DFT results

With r2SCAN+rVV10, we obtain for an interstitial phosphorus atom (P_i) in cristobalite-like germanium(IV) selenide (I-42d, #122) (remark: this charge state isn't settled) a distance from the P atom to its nearest neighbour, Se (charge -2) of 2.19 Å. With DD-RSH-CAM, we obtain for phosphorus at the tungsten position (P_W) in 2H-tungsten(IV) selenide (P63/mmc, #194) a distance from the P atom to its nearest neighbour, Se (charge +1) of 2.38 Å, a displacement of the P atom from the lattice site (charge +1) of 0.82 Å, a distance from the P atom to its nearest neighbour, Se (charge 0) of 2.37 Å, a displacement of the P atom from the lattice site (charge 0) of 0.80 Å, a distance from the P atom to its nearest neighbour, Se (charge -1) of 2.38 Å and a displacement of the P atom from the lattice site (charge -1) of 0.81 Å. With DD-RSH-CAM, we obtain for phosphorus at the zinc position (P_Zn) in zinc-blende ZnSe (F-43m, #216) a distance from the P atom to its nearest neighbour, Se (charge +3) of 2.24 Å, a displacement of the P atom from the lattice site (charge +3) of 0.01 Å, a distance from the P atom to its nearest neighbour, Se (charge +2) of 2.31 Å, a displacement of the P atom from the lattice site (charge +2) of 0.07 Å, a distance from the P atom to its nearest neighbour, Se (charge +1) of 2.37 Å and a displacement of the P atom from the lattice site (charge +1) of 0.19 Å.